DFT results

Formula & System & Theory & Remark & Result \\
\hline
near-interface O vacancy complexed with 2 H atoms at Si$_4$O$_5$N$_2$/Si(001) & 4.7 Å into the amorphous Si4O5N2 from interface 1 & HISS & one site in one model; the defect moves or rebonds away from this site; its rebonding leaves an atom further out short of a bond; its depth differs with its charge; not checked against measurements & binding energy (positive if bound) relative to 2 free H atoms (Fermi level at the VBM of Si) 6.82 eV; binding energy (positive if bound) relative to 2 free H atoms (Fermi level at mid-gap of Si) 7.53 eV \\
near-interface O vacancy complexed with 2 H atoms at HfO$_2$/Ge(001) & 0.4 Å into the amorphous HfO2 from interface 1, the upper (001) face of Ge against HfO2 & DFT-r2SCAN & one site in one model; the passivant doesn't stay bonded at the defect; not checked against measurements & binding energy (positive if bound) relative to 2 free H atoms (Fermi level at the VBM of Ge) 6.29 eV; binding energy (positive if bound) relative to 2 free H atoms (Fermi level at mid-gap of Ge) 6.02 eV \\
a Si vacancy with added 2 H near the interface of Si3N4 on Si(001) & 1.2 Å into the Si from interface 1 & DFT-r2SCAN & one site in one model; includes a wider rearrangement of the stack; its rebonding leaves an atom further out short of a bond; not checked against measurements & binding energy (positive if bound) relative to 2 free H atoms (charge 0 before and after) 6.42 eV; binding energy (positive if bound) relative to 2 free H atoms (Fermi level at the VBM of Si) 6.42 eV \\
an O vacancy with added 2 H near the interface of amorphous HfO2 on amorphous SiO2 & 1.5 Å into the amorphous SiO2 from interface 1 & DFT-r2SCAN & one site in one model; the passivant doesn't stay bonded at the defect; includes a wider rearrangement of the stack; an unsure charge correction; its depth differs with its charge; not checked against measurements & binding energy (positive if bound) relative to 2 free H atoms (Fermi level at the VBM of amorphous HfO2) 8.59 eV \\